First-principles data

With r2SCAN, we obtain for Cd on Zr's site in monoclinic ZrO2 in P21/c (charge -2) (remark: such values missed their lab check, which had only other elements) an initial-state Zr 3d BE shift vs. pristine bulk (one atom, 3.3 Å from defect center) of -0.49 eV, an initial-state Zr 3d BE shift vs. pristine bulk (one atom at 3.4 Å from the defect center, lower-valued of 2 distinct environments there) of -0.47 eV, an initial-state ΔEB(Zr 3d) w.r.t. perfect crystal (one atom at r = 3.4 Å from defect center, higher-valued of 2 site types at this r) of -0.37 eV, an initial-state Zr 3d BE shift vs. pristine bulk (one atom at 3.5 Å from the defect center, lower-valued of 2 distinct environments there) of -0.50 eV, a zirconium 3d initial-state chemical shift in binding energy, referenced to the perfect lattice and averaged over the 3 atoms in the higher-valued of 2 distinct sets lying 3.5 Å from the centre of the defect of -0.38 eV and an initial-state Zr 3d BE shift vs. pristine bulk (one atom, 3.9 Å from defect center) of -0.55 eV.

With r2SCAN, we obtain for F at the O position neighboring a Hf monovacancy in ordered Hf₀.₅Zr₀.₅O₂ in Pc (polar orthorhombic phase, Hf and Zr in alternate (001) planes, charge -3, on the O site with 2 Hf at 2.04 to 2.13 Å and 1 Zr at 2.17 Å) (remark: such values missed their lab check, which had only other elements) an initial-state Zr 3d BE shift vs. pristine bulk (one atom, 2.9 Å from defect center) of -0.21 eV, an initial-state Zr 3d BE shift vs. pristine bulk (one atom, 3.4 Å from defect center) of -0.72 eV and an initial-state Zr 3d BE shift vs. pristine bulk (one atom, 4.1 Å from defect center) of -0.72 eV.

Calculations on an O monovacancy neighboring a Zr monovacancy in zircon (ZrSiO₄) (charge -2) with r2SCAN (remark: such values missed their lab check, which had only other elements) yield an initial-state Zr 3d BE shift vs. pristine bulk (one atom, 2.9 Å from defect center) of -0.43 eV and a ΔEB(Zr 3d) relative to the perfect crystal (initial state, mean of 2 atoms 3.6 Å from the defect centre) of -1.10 eV.